Calculated properties

crystal & symmetry & theory & energy of formation [eV/atom] \\
\hline
Co1 Pt2 Sc3 & P4/mmm, tetragonal & DFT-r2SCAN & -1.02 \\
Ag2 Ga1 Ti1 & P6_3/mmc, hexagonal & r²SCAN+SOC & 0.07 \\
ZrIn2Al & I-4m2 & SevenNet-0 (machine-learned potential) & -0.22 \\
CuAlSnS4 & I-4 & DFT-HSE06 & -0.73 \\